Simulation summary

crystal; space group; case; method; remark; heat of formation [eV atom⁻¹]
ZnSr2Ba; P4/mmm, tetragonal; -; r²SCAN+SOC; doubtful: it includes the strain energy of another functional's geometry; -0.07
Ga2InRhSc4; R-3m, rhombohedral; -; r2SCAN; -; -0.70
MgCa5; P4/mmm, tetragonal; -; SevenNet-l3i5 (machine-learned potential); doubtful: it relaxed to a cell whose proportions differ from the given one's by over 8%; -0.02
KHTe; P1; -; SevenNet-0 (machine-learned potential); doubtful; -0.57
MgYPd5P2; P4/mmm; -; PBEsol; -; -0.91
AlFe4VSi2; R-3m, rhombohedral; -; PBEsol; -; -0.64
NaKGe2As2; P3m1, trigonal; -; PBEsol+D3(BJ); doubtful: it includes the strain energy of another functional's geometry; -0.28
ZnSr2O2I2; I4/mmm, tetragonal; sheet, 1 layer; LDA; doubtful: it includes the strain energy of another functional's geometry; -2.27
Sc5Sb4S; I4/mmm, tetragonal; -; r2SCAN; -; -1.29
InGa3As4; Amm2; -; HSE06; -; -0.34
Sn4Zn2HgCdSb8; C2, monoclinic; -; HSE06; doubtful: it includes the strain energy of another functional's geometry; -0.05
CdBa2Sb2; Ibam, orthorhombic; -; r²SCAN+D3(BJ); doubtful: it includes the strain energy of another functional's geometry; -1.06
Al3NiMn2; P4/mmm, tetragonal; -; HSE06; doubtful: it includes the strain energy of another functional's geometry; -0.29
SnCu3Sb; P2_1/m, monoclinic; -; HSE06; -; 0.04
Ni2PtSi4; R-3m, rhombohedral; -; r2SCAN; -; -0.48
Bi2CaO4; Fdd2, orthorhombic; -; HSE06; doubtful: it includes the strain energy of another functional's geometry; -1.59